Simulation summary

According to HSE06 ΔSCF on r2SCAN+rVV10 geometries, a surface O atom (bonded to H and Si, and to Ga of the adsorbate; donating an H bond to O; 0.1 Å below the adsorbate-free surface's top heavy atom) beside intact adsorbed GaI3 on (101) surface of α-cristobalite SiO2 with a single-silanol density of 4.9 nm⁻² (adsorbed at a surface density of 0.61 × 10¹⁴ per cm²) (remark: its lab check passed, but had no case like this) has an O 1s core-level binding energy (CLBE, from the surface's pre-adsorption vacuum level, aligned to one measured peak) of 539.28 eV and an O 1s binding energy shift relative to the substrate peak of 1.33 eV.
At the optB86b-vdW on r2SCAN geometries level, scandium diffusion via vacancies in tungsten (W) in Im-3m (on the W sublattice, in a pair with one W vacancy) (remark: not checked against measurements) shows a migration barrier in all three dimensions of 1.73 eV, a peak energy of the highest impurity–vacancy exchange step, measured from the most strongly bound impurity–vacancy pair of 0.87 eV and an impurity–vacancy binding energy (positive if attractive) of 0.02 eV.
At the r2SCAN+rVV10 level, Re_3 cluster on the clean ZrN(100) surface (most stable isomer not lying flat on the surface) (remark: the program warned about an electronic state) shows a shortest Re-Re distance in the cluster of 2.32 Å, a shortest distance to a surface N atom of 2.04 Å, a cluster net charge from Bader analysis of -1.08 e, a net Hirshfeld spin moment of the cluster of 3.3 μB and an energy to detach the cluster from the support with its shape held frozen (positive if bound) of 8.62 eV.
According to r2SCAN+rVV10, rutile TiO2 with 2 Ti replaced by Al and 1 oxygen vacancy in a supercell of 8 formula units (lowest arrangement found, (101) film strained 50% of the way to the lattice of IrO2, space group P1) (remark: not checked against measurements; the film keeps a shear from its dopants' order) has a film in-plane strain set through the basal cell parameter (positive in tension) of -0.66 % and an in-plane misfit strain from the c lattice constant (tensile positive) of 3.51 %.
According to r2SCAN on r2SCAN+rVV10 geometries, a surface Si atom (bonded to Si and 4 Ti, and to Mo of the adsorbate; level with the adsorbate-free surface's top heavy atom; one of 2 alike) beside reacted MoCl5 (split into Cl3Mo (on Si and Ti) and 2 × Cl (on Ti)) on clean C54-TiSi2(001) slab (adsorbed at a surface density of 0.64 × 10¹⁴ per cm²) (remark: the thin slab distorts; the surface is metastable, as it has a lower form; may be in another magnetic state; other products may be lower) has a ground-state Bader charge of Si of -0.53 e, a q_Bader(Si) with the core hole (hole charge included) of -1.07 e and a spread of initial-state Si 2p3/2 binding-energy shifts over like sites (maximum minus minimum) of 0.07 eV.
According to PBEsol + non-self-consistent spin-orbit coupling on rescaled r2SCAN geometries, a free-standing 0.48 nm diameter [0001] nanowire of niobium disilicide (NbSi2) in P6_222 (longitudinal transport at 300 K, one 8-atom Nb3Si5 unit per period) (remark: not checked against measurements; partly reconstructed from the ideal cut; very sensitive to the Fermi level) has a conductance in the ballistic limit of 1.03 G₀, an area-normalized ballistic conductance of 0.450 ×10¹⁵ S/m², a ballistic conductance per area normalized to the bulk value of 1.28 and a conductivity normalised by its bulk value at the same constant τ of 0.788.
At the r2SCAN+rVV10 level, the reaction Ta-N + H2S → Ta-SH + H-N of one molecule with one Ta-N bond in amorphous Ta3N5 (at one 2.09 Å bond picked as typical, with the attacked Ta bonded to 5 N, and the leaving N to 4 Ta at angles of 97°, 99° and 148° to the bond, at the transition state) (remark: a learned potential made the glass; other bonds change too; the attacked bond doesn't fully break) shows a Bader charge on the attacked Ta atom of 2.49 e, a Bader charge of the leaving nitrogen of -1.58 e, a net Bader charge on the reacting molecule's S of -0.45 e and a Bader charge of the transferred hydrogen of 0.39 e.
At the r2SCAN+rVV10 level, the reaction O-H* + (O)2SiH(NMe2)* → (O)3SiH* + HNMe2 (later ligand exchange; following O-H* + SiH(NMe2)3 → O-SiH(NMe2)2* + HNMe2 and then O-H* + O-SiH(NMe2)2* → (O)2SiH(NMe2)* + HNMe2; the grafted Si is bonded to two O of the surface) on hydroxylated α-Al2O3(0001) surface bearing 15.3 bridging OH per nm² (1.37 nm² supercell) shows a calculated thin-slab Eg including surface states prior to reaction of 4.80 eV, a calculated band gap Eg of the thin slab with surface states at the transition-state geometry of 4.43 eV and a calculated band gap of the thin slab after the reaction step (surface states included, any gas-phase product removed) of 5.35 eV.
At the HSE06 hybrid DFT level, selenium on a lattice site next to the fluorine interstitial in c-silicon (charge 0, spin 1/2, about Cs symmetry, nucleus: Si with 3 Si at 2.34 Å and 1 Se at 2.41 Å, 4.15 Å from the atom with the most spin) (remark: probably depends on the cell's size; sensitive to the k-mesh; the isotropic part lacks core polarization) shows a smallest-magnitude principal value of the ²⁹Si hyperfine tensor of 1.74 MHz, an intermediate-magnitude principal value of the ²⁹Si hyperfine tensor of 1.85 MHz and a ²⁹Si A-tensor eigenvalue of greatest magnitude of -17.5 MHz.
At the PBE0-D3(BJ)/SMD//B3LYP-D4 level, the reaction of HCl with the indium silicate model compound In(OH)2(H2O)-OSi(OH)3 to break the In–O bond under aqueous conditions (with 3 extra waters treated explicitly, 1 mol L⁻¹ preassembled etchant, metal first coordinates the incoming group) (remark: this method missed its lab check; includes the metal's uptake of water; the metal may hold too few waters; forms with a further bridge, which can be much lower, were left out) shows a product-complex free energy at 25 °C, referenced to the free reactants of -78.7 kJ/mol.
At the RPBE at r2SCAN's lattice level, a hafnium atom occupying a lanthanum lattice site next to an oxygen interstitial in A-lanthanum(III) oxide (charge -1, C3 but nearly C3v symmetry, local vibrational mode: the 2nd highest of 4, mostly of atoms other than the defect's O) (remark: its lab check passed, but had no case like this; the structure may be metastable in r2SCAN) shows a ν_harm of 614 1/cm.
At the RPBE ΔSCF on r2SCAN+rVV10 geometries level, a Zn atom (in CH3Zn; bonded to C, and to 3 Ru of the surface) of reacted ZnMe2 (split into CH3Zn (on Ru) and CH3 (on Ru)) on 0.25 ML O(hcp)/Ru(0001)-(2×2) (adsorbed at a surface density of 0.99 × 10¹⁴ per cm²) (remark: its lab check passed, but had no case like this; its calibration, in a metal, may not carry over; other products may be lower) shows a binding energy of the Zn 2p3/2 photoemission line (zero at the Fermi level, calibrated using one measured line) of 1021.09 eV.
At the ωB97X-D3(BJ) level, the reactant complex of the gas-phase abstraction Ir(EtCp)(CO)2 + CH3 → Ir(cyclo[C(CHCH3)CHCHCHCH])(CO)2 + CH4 (doublet state) shows an entropy minus the summed entropies of the isolated reactants, all at 1 bar and 298 K of -94.8 J/(mol K), a total Hirshfeld charge of the reactant 1 fragment of 0.01 e and an α minus β electron population on the first reactant's atoms of 0.02.
At the PBEsol on r2SCAN geometries level, Zr substituted at the Ta position in non-crystalline TaC (sample mean, one value per site) (remark: not checked against measurements; a learned potential made the glass) shows a substitution energy relative to bulk Zr and bulk Ta of -0.63 eV.
According to PBE0-D3(BJ) on r2SCAN+rVV10 geometries, the reaction Si-O + CH3OH → Si-OCH3 + H-O of one molecule with one Si-O bond in porous carbon-doped oxide (SiCOH) with a methyl-to-silicon ratio of 2:3 (Si27C18O45H54 supercell) (for one 1.64 Å Si–O bond selected for low transition-state energy, attacked Si coordinated by 3 O and 1 C, leaving O by 2 Si, Si–O–Si angle 128°) (remark: the same calculation in r2SCAN+rVV10 missed its lab check on reaction energies; the glass is a bond-switching model) has a reaction energy ΔE referenced to the isolated molecule and the bare glass, negative if favorable of -0.33 eV.
According to r2SCAN meta-GGA, hafnium diffusion via vacancies in Sc-Al compound ScAl in Pm-3m (Sc-site species + V_Sc pair, chemical-potential range cut off by elemental precipitation or spontaneous vacancies, stability against other compounds not imposed) (remark: this method missed its lab check; the whole cell distorts, so it may depend on the cell's size; diffusion in real samples may be far faster) has a Q with thermal equilibrium vacancies (Sc-rich limit) of 2.91 eV and a Q with thermal equilibrium vacancies (Al-rich limit) of 1.93 eV.